{"compound": "Ti-doped antipolar orthorhombic Pbca Hf0.5Zr0.5O2 with 12.5% of the cation sites occupied by Ti", "system": "polar-phase (001) in-plane lattice, ε∥ = -2%, this phase in its lowest-energy epitaxial orientation, single quasirandom Hf14Zr14Ti4O64 supercell", "method": "HSE06 on r2SCAN+rVV10 geometries", "remark": "not checked against measurements", "theoretical band gap Eg (counting any defect levels) [eV]": 4.58}
{"compound": "monoclinic hafnia", "space_group": "P21/c, #14", "system": "C–S complex (C_O–S_O), charge +1, spin 1/2, on the O site with 3 Hf at a mean 2.08 Å and the O site with 3 Hf at a mean 2.08 Å, about C1 symmetry, nucleus: Hf with 6 O at 2.04 to 2.29 Å and 1 S at 2.62 Å, 3.44 Å from the atom with the most spin", "method": "DD-PBE0 on HSE06 geometries", "remark": "the isotropic part lacks core polarization", "isotropic hyperfine coupling constant of ¹⁷⁷Hf [MHz]": 38.9, "dipolar ¹⁷⁷Hf hyperfine coupling constant T (A∥ = a_iso + 2T) [MHz]": 4.60}
{"compound": "wurtzite zinc(II) oxide", "system": "N–Na complex (N_O–Na_Zn), defect charge +4, C1 point symmetry", "method": "r2SCAN", "remark": "further local modes may be missing", "average distance between the defect N atom and 2 neighboring O atoms [Å]": 1.257, "total magnetic moment (spin contribution) [Bohr magnetons]": 0}
{"compound": "indium gallium oxide (amorphous, 1 In per 2 Ga)", "system": "Ga atom (bonded to 5 O; 3.40 Å from the defect) at an O vacancy (charge 0; the missing O was bonded to 2 In and 1 Ga; nearest metals Ga at 1.5 Å, In at 1.8 Å, In at 2.3 Å, Ga at 3.4 Å and Ga at 3.4 Å)", "method": "HSE06 on r2SCAN geometries", "remark": "such values missed their lab check; a learned potential made the glass", "quadrupole interaction constant C_Q of the ⁷¹Ga nucleus [MHz]": 27.7}
{"compound": "gas-phase dissociative electron attachment e⁻ + RuCpEt → RuCp⁻ + C2H5", "method": "CCSD(T)//ωB97X-D3(BJ)", "remark": "not checked against measurements; some of this molecule's thresholds have a large triples correction; a ground state's spin is unsure", "minimum energy thermochemically required for the reaction at 0 K [eV]": 2.75}
{"compound": "Mn replacing Ni at the coincidence interface between NiAl(110) and Ru(0001)", "system": "solute on the most open Ni site, interfacial coverage 1 atom / 0.93 nm², surface cells matched 8:15, rotation 30°, Ru strained -0.2% and -2.2%", "method": "r2SCAN", "remark": "not checked against measurements; an idealized interface, with no sites tried inside the Ru", "solute segregation energy, referenced to a substitutional site in bulk NiAl (negative values favour segregation) [eV]": -0.85}
{"compound": "ordered In0.5Al0.5P", "space_group": "P-4m2, #115", "system": "In-site Re (Re_In)", "method": "r2SCAN", "r_min(Re–P), charge state q = -1 [Å]": 2.33, "Δr(Re) from the lattice site, q = -1 [Å]": 0.02}
{"compound": "amorphous InGaZnO4 (cooled at 3 K/ps)", "system": "O atom (neighbours Zn at 2.04 Å (which has 4 O), In at 2.15 Å (5 O), In at 2.18 Å (5 O), In at 2.18 Å (3 O); 2.98 Å from the defect) at an O vacancy with one H 2.5 Å away (charge 0; as H on metal; the missing O was bonded to 3 In; the metals nearest to the vacant site are In at 2.1 Å, In at 2.1 Å, In at 2.2 Å, Zn at 2.9 Å and Ga at 3.5 Å)", "method": "LAK on r2SCAN geometries", "remark": "not checked against measurements; a learned potential made the glass; it may ionize in a larger cell; this form is never the stable one in HSE06", "¹⁷O isotropic hyperfine coupling constant [MHz]": -73.4, "principal value of A(¹⁷O) with the smallest magnitude [MHz]": -65.5, "¹⁷O hyperfine tensor eigenvalue of second-largest magnitude [MHz]": -65.8, "largest-magnitude principal component of the oxygen-17 hyperfine interaction [MHz]": -88.9}
{"compound": "amorphous Ga-Zn oxide (Ga:Zn = 5:1)", "system": "O atom (bonded to 3 Ga at 1.86 to 2.12 Å), defect-free, quenched sample 8", "method": "HSE06 on r2SCAN geometries", "remark": "such values missed their lab check; a learned potential made the glass", "C_Q (e²qQ/h) of ¹⁷O [MHz]": 6.15}
{"compound": "amorphous Ga2O3", "system": "Ga atom (bonded to 4 O; 2.88 Å from the defect) at an O vacancy (charge +2; the missing O was bonded to 3 Ga; nearest metals Ga at 1.9 Å, Ga at 2.2 Å, Ga at 2.9 Å, Ga at 3.0 Å and Ga at 3.2 Å)", "method": "HSE06 on r2SCAN geometries", "remark": "such values missed their lab check; a learned potential made the glass; includes a lasting rearrangement of the glass", "quadrupole interaction constant C_Q of the ⁷¹Ga nucleus [MHz]": -7.5}
{"compound": "cubic boron nitride", "system": "B-site La (La_B), 1×10²⁰ cm⁻³ of defects in the +2 charge state, neglecting phonon-carrier scattering", "method": "PBEsol (partly with r2SCAN force constants) + T-matrix and Boltzmann transport", "remark": "the same calculation in r2SCAN missed its lab check on dopants that give free carriers; the defect's scattering is probably a little low; from a small supercell, whose images affect the defect strongly", "κL at 200 K [W/mK]": 318, "κL at 400 K [W/mK]": 242, "κL at 600 K [W/mK]": 215}
{"compound": "amorphous In-Ga-Zn oxide (In:Ga:Zn = 1:1:2)", "system": "Zn atom (with a share of the trapped electrons; neighbours O at 1.95, 2.00 and 2.13 Å; nearest metal Zn at 2.49 Å; 1.78 Å from the defect) at an O vacancy (charge 0; the missing O was bonded to 1 In, 1 Ga and 2 Zn; nearest metals Zn at 1.8 Å, In at 1.9 Å, Zn at 1.9 Å, Ga at 2.5 Å and Zn at 3.4 Å)", "method": "r2SCAN", "remark": "a learned potential made the glass", "s-electron gain inside the atomic sphere vs. the same atom with no defect": 0.05}
{"compound": "ZnO (wurtzite), Na content 16.7% and Y content 16.7% of cation sites", "system": "fully relaxed, single Zn32Na8Y8O48 SQS, single domain", "method": "PBEsol", "remark": "the same calculation in r2SCAN+rVV10 missed its lab check; uncertain, as one strain is very soft", "d31 [pm/V]": -11.8, "d15 [pm/V]": -9.9}
{"compound": "isolated Pt adatom on θ-TaN (0001) whose next N sites are all taken by NH", "system": "without surface reaction", "method": "RPBE", "remark": "the same calculation in r2SCAN+rVV10 missed its lab check; another search's cluster is lower in this method; an idealized termination", "adatom adsorption energy vs. free atom, sign chosen so that positive means bound [eV]": 1.16}
{"compound": "amorphous indium gallium zinc oxide with an atomic ratio of In:Ga:Zn = 5:1:6", "system": "O atom (bonded to 2 In and 2 Zn at 2.08 to 2.16 Å), defect-free, melt-quenched sample 7", "method": "HSE06 on r2SCAN geometries", "remark": "such values missed their lab check; a learned potential made the glass", "C_Q (e²qQ/h) of ¹⁷O [MHz]": 2.83}
{"compound": "RhF6 adsorbed on Rh(111) precovered with 11.9 Al per nm²", "system": "1.01 nm² cell", "method": "rev-vdW-DF2", "remark": "it may split as it lands; the search may have missed a lower arrangement of the layer", "shortest adsorbate-to-substrate F–Al bond distance [Å]": 1.71, "longest Rh-F bond length in the adsorbate [Å]": 2.21}
{"compound": "bare Ti(0001) substrate", "system": "ordered monolayer of the thiol C4H10S (R-SH → RS* + ½ H2, R = butyl), coverage 4.49 molecules nm⁻², 1 per surface cell", "method": "r2SCAN+rVV10 on rev-vdW-DF2 geometries", "remark": "this kind of calculation missed its lab check; r2SCAN+rVV10's magnetism here may be an artefact; such changes were mostly too negative; without spin, though the layer may be magnetic", "work function change upon coating [eV]": -2.21}
{"compound": "Ti5Si3", "space_group": "P63/mcm", "system": "Os migration by the vacancy mechanism, on Ti's site, paired with a vacancy of Ti", "method": "RPBE on r2SCAN geometries", "remark": "not checked against measurements", "impurity–vacancy binding energy (positive if attractive) [eV]": 0.11}
{"compound": "diamond-cubic germanium", "space_group": "Fd-3m, #227", "system": "Cd substitutional (Cd_Ge), at the measured lattice, charge 0, spin 1, about C3v symmetry, nucleus: Ge with 4 Ge at 2.44 to 2.46 Å, 2.44 Å from the atom with the most spin, mean of 6 alike", "method": "PBEsol on HSE06 geometries", "remark": "probably depends on the cell's size; sensitive to the k-mesh", "atomic spin population (Voronoi partitioning) [electrons]": 0.031}
{"compound": "hydroxylated (101) face of α-cristobalite SiO2 with 4.9 OH nm⁻² present as single silanols", "system": "band of the bend of OH bonded to Si (the higher in wavenumber of 2 such; one mode per cell) at the reacting site before the step O-Hf(C5H5)2Cl* + H2O → O-Hf(C5H5)2(OH)* + HCl (earlier: HfCp2Cl2 binds at O-H and loses Cl as HCl), cell covering 1.6 square nanometres", "method": "PBEsol", "remark": "not checked against measurements; rough, from few k-points", "integrated IR absorption intensity per cell, summed over both in-plane polarisations [km/mol]": 33}
{"compound": "tungsten semicarbide (W2C)", "space_group": "P-31m, #162", "system": "migration of the F interstitial, fastest diffusion direction, in the (001) plane, p(HF) = p(H2) = 1 bar, assuming a dilute solution and no compound formation", "method": "RPBE + harmonic transition-state theory on rescaled r2SCAN geometries and vibrations", "remark": "not checked against measurements; reaching this path from the most stable site may cost more", "log10 P (permeability in atoms/m/s, T = 100 °C)": -42.1, "log10 P (permeability in atoms/m/s, T = 400 °C)": -15.5, "log10 P (permeability in atoms/m/s, T = 800 °C)": -3.1}
{"compound": "hydrogen-terminated silicon (111) with one hydrogen atom on each outermost silicon atom", "system": "C atom (in C3H7O; bonded to 3 H and C; one of 2 alike) of reacted acetone (turned into C3H7O (with H from the slab, on Si)), surface concentration Γ = 0.87 nm⁻²", "method": "r2SCAN on r2SCAN+rVV10 geometries", "remark": "other products may be lower", "Q_Bader of C (ground state) [e]": 0.01, "QTAIM charge of C in the presence of the core hole, including the hole's charge [e]": -1.09, "adsorbate Bader electron gain in the core-hole state (overstates charge transfer)": 0.11}
{"compound": "amorphous indium gallium zinc oxide with an atomic ratio of In:Ga:Zn = 3:2:1", "system": "Ga atom (bonded to 4 O; 2.33 Å from the defect) at interstitial H (charge +1; as a hydroxyl; nearest metals Ga at 2.3 Å, Zn at 2.5 Å, Ga at 2.7 Å, In at 2.7 Å and Ga at 3.0 Å)", "method": "r2SCAN", "remark": "not checked against measurements; a learned potential made the glass; without the cell's charged background, about 0.2 eV higher per unit of positive charge; with the core hole its sign may differ", "initial-state Ga 1s core-level binding energy shift relative to the Ga average in the defect-free film [eV]": 0.34, "ΔEB(Ga 1s, initial state) with respect to the same site in the defect-free cell [eV]": 0.06}
{"compound": "amorphous In-Ga-Zn oxide (In:Ga:Zn = 1:2:1)", "system": "O atom (neighbours Ga at 1.80 Å (which has 4 O), Ga at 1.89 Å (5 O), Ga at 1.97 Å (5 O)), defect-free, quenched sample 8, 1 eV broadening, energy scale calibrated to ZnO's measured peak", "method": "LAK with a full core hole on r2SCAN geometries", "remark": "not checked against measurements; a learned potential made the glass", "O K-edge XAS peak cross-section (1st of 3 peaks) [Mb]": 1.06, "O K-edge XAS peak cross-section (peak 2 of 3) [Mb]": 0.66, "oxygen K-edge X-ray absorption cross section at peak 3 of 3 [Mb]": 0.55}